With DFT-r2SCAN, we obtain for SrGaAlTe4 (#125) a static dielectric constant of 11.2.
Calculations on NaInSe2 (#164) with DFT-PBEsol (remark: doubtful) yield a static dielectric constant of 16.4.
With r²SCAN+D3(BJ)-ATM, we obtain for Rb3ScAl2Sb3H3 (#146) a static dielectric constant of 9.3.
Calculations on ordered MgS0.2Te0.8 (#119) with DFT-PBEsol yield a static dielectric constant of 8.0.